Calculated properties

r²SCAN run on Ni3Pt13Cu2 (space group P-31m, No. 162) finished: bulk modulus = 241 GPa
r²SCAN run on La12OCl34 (space group Pm, No. 6) finished: bulk modulus = 33 GPa
r²SCAN run on Mn2Fe2NiBi4 (space group C2/m, No. 12) finished: bulk modulus = 51 GPa
r²SCAN run on KBa3Sr2Mn6O18 (space group P6_3/mcm, No. 193) finished: bulk modulus = 130 GPa